Simulation summary

Crystal & Symmetry & Case & Method & Remark & Energy ħω_pl of the lowest plasma resonance (highest-conductivity or mean polarisation) [eV] \\
\hline
orthorhombic Fe₅CoGa₂ & Pbam & - & r²SCAN, for the best-conducting or the mean polarisation & above a zero of ε1 at 0.70 eV that is too damped to count & 18.10 \\
tetragonal Y₄P₃S & I4/mmm & - & r²SCAN+rVV10, for the best-conducting or the mean polarisation & - & 1.27 \\
orthorhombic HoNiSn & Pnma & - & r²SCAN, for the best-conducting or the mean polarisation & above a zero of ε1 at 1.22 eV that is too damped to count & 14.82 \\
tetragonal CaCu₂Ga₂ & I4/mmm & - & r²SCAN, for the best-conducting or the mean polarisation & above a zero of ε1 at 3.70 eV that is too damped to count & 13.52 \\
Zr2CN & R-3m & - & r²SCAN, for the best-conducting or the mean polarisation & above a zero of ε1 at 2.04 eV that is too damped to count & 15.47 \\
Pr4Ni3C5 & C2/m & - & r²SCAN, for the best-conducting or the mean polarisation & above a zero of ε1 at 3.28 eV that is too damped to count & 13.85 \\
tetragonal La₄SbTe₂ & I4̄2d & - & r²SCAN+rVV10, for the best-conducting or the mean polarisation & above a zero of ε1 at 0.13 eV that is too damped to count & 2.15 \\
rhombohedral NdMo₆S₈ & R3̄ & wavelength: 633, thickness: 10 & r²SCAN+rVV10, for the best-conducting or the mean polarisation & above a zero of ε1 at 0.53 eV that is too damped to count & 20.50 \\
hexagonal Ti₆CSe₂ & P6̄2m & - & r²SCAN, for the best-conducting or the mean polarisation & above a zero of ε1 at 0.69 eV that is too damped to count & 11.21 \\
Ti5Ir & Cmmm & - & r²SCAN+D4, for the best-conducting or the mean polarisation & above a zero of ε1 at 0.56 eV that is too damped to count & 10.05 \\
rhombohedral Sc₅SbSe₄ & R3̄m & - & r²SCAN+rVV10, for the best-conducting or the mean polarisation & above a zero of ε1 at 2.11 eV that is too damped to count & 17.82 \\
orthorhombic Hf₄AlC₂ & Cmcm & - & r²SCAN, for the best-conducting or the mean polarisation & above a zero of ε1 at 1.29 eV that is too damped to count & 19.28 \\
Y3AlN2 & P63/mmc & - & r²SCAN, for the best-conducting or the mean polarisation & above a zero of ε1 at 2.47 eV that is too damped to count & 13.00 \\
orthorhombic Tm₆Ni₂Sn & Immm & - & r²SCAN, for the best-conducting or the mean polarisation & above a zero of ε1 at 0.63 eV that is too damped to count & 13.73 \\
monoclinic Ag₃BiTe₄ & C2/m & - & r²SCAN+rVV10, for the best-conducting or the mean polarisation & above a zero of ε1 at 1.56 eV that is too damped to count & 14.60 \\
cubic MoZn₇ & Fm3̄m & - & r²SCAN, for the best-conducting or the mean polarisation & above a zero of ε1 at 1.38 eV that is too damped to count & 13.54 \\
hexagonal TmMg₃Au₂ & P6̄2m & - & r²SCAN, for the best-conducting or the mean polarisation & - & 10.42 \\
M6C-type W₃Fe₃C & - & - & r²SCAN, for the best-conducting or the mean polarisation & above a zero of ε1 at 0.55 eV that is too damped to count & 23.75 \\
tetragonal Pt₅AlP & P4/mmm & - & r²SCAN, for the best-conducting or the mean polarisation & above a zero of ε1 at 0.50 eV that is too damped to count & 18.86 \\
trigonal HfTe₂ (hafnium ditelluride) & P3̄m1 & - & r²SCAN, for the best-conducting or the mean polarisation & - & 0.47 \\
Sc3VO & P4/mmm & - & r²SCAN, for the best-conducting or the mean polarisation & above a zero of ε1 at 0.32 eV that is too damped to count & 8.42 \\
tetragonal Sc₂PdIn₈ & P4/mmm & - & r²SCAN, for the best-conducting or the mean polarisation & - & 12.12 \\
tetragonal Ti₈Si & I4/mmm & - & r²SCAN, for the best-conducting or the mean polarisation & above a zero of ε1 at 2.08 eV that is too damped to count & 17.52 \\
orthorhombic Sc₄AsS₂ & Cmcm & - & r²SCAN, for the best-conducting or the mean polarisation & above a zero of ε1 at 0.25 eV that is too damped to count & 18.30 \\
cubic Y₁₂Co₆Cu & Im3̄ & - & r²SCAN, for the best-conducting or the mean polarisation & above a zero of ε1 at 1.78 eV that is too damped to count & 12.98 \\
monoclinic Ti₆ON₅ & C2/m & wavelength: 633, thickness: 10 & r²SCAN, for the best-conducting or the mean polarisation & above a zero of ε1 at 3.25 eV that is too damped to count & 12.44 \\
monoclinic Ca₅Au₂ & C2/c & - & r²SCAN+rVV10, for the best-conducting or the mean polarisation & - & 3.87 \\
δ′-niobium nitride & - & - & r²SCAN, for the best-conducting or the mean polarisation & above a zero of ε1 at 0.91 eV that is too damped to count & 12.36 \\
Ti2NbSn & Fm-3m & wavelength: 633, thickness: 10 & PBEsol, for the best-conducting or the mean polarisation & above a zero of ε1 at 0.46 eV that is too damped to count & 17.91 \\
orthorhombic Sc₇Ga₂Te₂ & Imm2 & - & r²SCAN+rVV10, for the best-conducting or the mean polarisation & above a zero of ε1 at 0.49 eV that is too damped to count & 14.87 \\
orthorhombic NbSe₅ & Cmcm & - & r²SCAN, for the best-conducting or the mean polarisation & above a zero of ε1 at 2.06 eV that is too damped to count & 7.59 \\
orthorhombic Fe₅Co₆Ge & Immm & - & r²SCAN, for the best-conducting or the mean polarisation & above a zero of ε1 at 1.59 eV that is too damped to count & 16.20 \\